crystal; space group; method; remark; mean electron mass [m_e]
Rh4P4Se3S; R3; SCAN; doubtful; 1.22